Formula & Symmetry & Case & Method & Remark & Result \\
\hline
orthorhombic Ag$_{3}$PSe$_{4}$ & Pmn2$_{1}$, No. 31 & (100) facet, 7.8 Å film & DFT-LDA & doubtful: it includes the strain energy of another functional's geometry & surface energy per unit area 0.39 J m⁻² \\
In5Al3As8 & Cm & Fe substituting for Al (site 2 of 3), 1 in 6 & r²SCAN & - & unit-cell edge length a 27.48 Å; unit-cell parameter b 4.203 Å; lattice parameter c 7.279 Å; average distance from the dopant site to its 4 nearest neighbors 2.459 Å; change in cell volume per atom -0.111 % \\
Pd2Au8Ag & C2/m & (001) surface, 12.3 Å film & r²SCAN & - & surface energy per unit area 1.32 J m⁻² \\
orthorhombic LaZnAl & Imm2, No. 44 & (100) facet, 9.2 Å film & r2SCAN+D4 & - & surface energy per unit area 1.27 J m⁻² \\
rhombohedral TiTa$_{2}$Ru$_{4}$Al & R-3m, No. 166 & (11-20) facet, 8.7 Å film & WC & - & WF 4.38 eV \\
Ta2Nb6Co & Immm & - & r²SCAN & - & Nb–neighbour distance averaged over the 14 closest atoms 3.001 Å \\
CaGa4O7 & C2/c & W substituting for Ga (site 2 of 2), 1 in 8 & HSE & - & calculated maximum bandgap in the neighbourhood of the Fermi energy 3.180 eV; calculated gap between the highest occupied and lowest unoccupied levels 1.259 eV; net spin magnetisation per cell 1 μB; largest local magnetic moment (spin contribution) 0.463 μB \\
orthorhombic Cu$_{2}$ZnSnSe$_{2}$Te$_{2}$ & Fmm2, No. 42 & Mg$_\text{Cu}$, 1 in 8 & GGA-PBEsol & - & near-Fermi-level density of states (DOS, window half-width ≈ 0.4 eV) 0.209 states/eV per atom \\
Sr4Cd2Bi3Sb & Cm & - & HSE & - & Sb–neighbour distance averaged over the 2 closest atoms 3.024 Å; Bi–neighbour distance averaged over the 2 closest atoms 2.995 Å \\
monoclinic Fe$_{3}$Co$_{6}$Ni$_{2}$Pd$_{4}$ & Cm, No. 8 & - & EAM (force field) & - & mean atomic volume 12.4 Å^3/atom \\
tetragonal ordered Mg$_{0.2}$Cd$_{0.8}$S & I-4m2, No. 119 & - & HSE & - & calculated maximum bandgap in the neighbourhood of the Fermi energy 2.464 eV; calculated gap between the highest occupied and lowest unoccupied levels 2.464 eV \\
tetragonal Hf$_{5}$Ru$_{4}$Zn & P4/mmm, No. 123 & (101) facet, 12.6 Å film & HSEsol & - & WF 3.74 eV \\